Calculated properties

When InMe3 adsorbed on α-cristobalite SiO2(101) with 4.9 Si-H per nm² (not dissociated, surface concentration 0.61E14 cm-2) is calculated with rev-vdW-DF2//r2SCAN+rVV10 (remark: not checked against measurements), the adsorption energy E_ads (negative = exothermic) is -0.45 eV.
We ran r2SCAN+rVV10 on one Kr atom in amorphous Al2SiO5 (at one cell's bottleneck, in a ring of 3 Al, 4 Si and 7 O atoms, centred 0.95 Å from the nearest atom of the undisturbed glass, closest contact Kr to Al 2.56 Å, at the transition state) (remark: a learned potential made the glass; bonds of the glass change) and found that its highest harmonic normal-mode frequency of the gas species with the glass network fixed is 190 cm^-1 and its 2nd highest guest harmonic frequency in the frozen-host approximation is 150 cm^-1.
We ran r2SCAN+rVV10 on XeF2 on clean InP(110) (not dissociated, surface concentration 0.68E14 cm-2) (remark: at best metastable, as a reacted form is lower in r2SCAN+rVV10) and found that its largest change in d(Xe–F) from the free to the adsorbed molecule is 0.100 Å.
We ran r2SCAN+rVV10//rev-vdW-DF2 on Cl loss from Al(CH3)2Cl* to give Al(CH3)2* and Cl* on the Al-terminated (110) facet of Al3Ta already carrying 8.6 C adatoms per nm² (periodic surface cell of 1.4 square nanometres) (remark: the same calculation in rev-vdW-DF2 missed its lab check on clean surfaces' barriers; the layer has a lower arrangement that the search missed; the surface itself rearranges; may include a further rebuilding of the surface; further bonds break past the saddle) and found that its transition-state level on the energy profile, with the gas-phase reactant as zero is -2.92 eV.
When an Al atom (bonded to 3 N at 1.81 to 1.82 Å; 2.4 Å from the defect's centre; 5.7 Å into the Al0.25Ga0.75N from the interface at the metal face (0001) of Al0.25Ga0.75N) at an N vacancy (charge +3; 5.8 Å into the Al0.25Ga0.75N from the interface at the N face (000-1) of Al0.25Ga0.75N) in a stack of slab of Al0.25Ga0.75N with Si3N4-covered polar faces is calculated with HSE06 ΔSCF (remark: atoms' shifts narrowly missed their lab check; one small model of the interface; the frozen core made Al's shifts 12% off in test molecules), the Al 2p core-level shift relative to the same atom in the defect-free structure is 1.90 eV.
When V randomly substituted for Ir in iridium in Fm-3m, No. 225 (defect-to-lattice-site ratio 2.9:100) is calculated with GGA-PBEsol, the g(E_F), electronic density of states per atom at the Fermi level is 0.89 states/(eV atom).
We ran optB88-vdW//rev-vdW-DF2 on CH3CH2OH* → CH3CHOH* + H* on Rh(111) precovered with 3.0 CH2CHCH2/nm² (periodic surface cell of 1.01 square nanometres) (remark: the same calculation in rev-vdW-DF2 missed its lab check on clean surfaces' barriers; any barrier to entering the layer is left out) and found that its transition-state level on the energy profile, with the gas-phase reactant as zero is 0.13 eV.
We ran HSE06 on r2SCAN geometries on Se substituting for As at the Ga core of a 30° Shockley partial in gallium arsenide in F-43m, No. 216 (Burgers vector 1/6⟨112⟩, line along ⟨110⟩, glide plane (111), core structure: glide set, with its core atoms paired along the line, one defect per 16.0 Å of line) (remark: the same calculation in r2SCAN missed its lab check in Si; includes the potential of a charged line, which depends on the cell) and found that its binding energy to the dislocation in charge state +1 (positive = attractive) is 0.37 eV.
We ran ωB97X-D3(BJ) on the gas-phase abstraction RhH(CO)4 + F → Rh(CO)4 + HF and found that its activation entropy at 298 K and 1 bar relative to the separated reactants on the doublet surface is -100.7 J/(mol K) and its ZPE correction to the doublet barrier height measured from the isolated reactants is -4.3 kJ mol⁻¹.
We ran r2SCAN-D4//ωB97X-D3(BJ) on the gas-phase ligand exchange Ir(CH3)3F3 + Al(CH3)3 → Ir(CH3)4F2 + Al(CH3)2F (remark: not checked against measurements; strong spin-orbit coupling is left out) and found that its reaction enthalpy ΔH_r (298 K) is -151.6 kJ mol⁻¹.
We ran transition-state theory on PBEsol on an isolated Ti adatom at the B-type step (triangular microfacet) on Pd(111) (remark: the same calculation in r2SCAN+rVV10 missed its lab check on barriers; the adatom is metastable, as it's lower once it enters or rearranges the surface; the program warned about an electronic state; the prefactor is assumed, and may be tenfold off) and found that its step-edge exchange rate per path for adatom descent at 25 °C is 1.6e+10 s⁻¹, its step-edge exchange rate per path for adatom descent at 100 °C is 4.8e+10 s⁻¹ and its step-edge exchange rate per path for adatom descent at 250 °C is 1.7e+11 s⁻¹.
We ran r2SCAN with HSE06 band edges on Ni on Si's site in Si2CN4 in Aea2 (with chemical potentials relative to the elements of 0 eV for Ni and -2.98 eV for Si) (remark: the host itself is unstable; the chemical potentials are unsure; not checked against measurements) and found that its ΔE_f(q = +1) with the Fermi energy at the VBM is 3.00 eV, its ΔE_f(q = 0) with the Fermi energy at the VBM is 3.58 eV, its ΔE_f(q = -1) with the Fermi energy at the VBM is 4.87 eV, its ΔE_f(q = -2) with the Fermi energy at the VBM is 7.85 eV and its E_form (E_F at midgap) is 1.98 eV.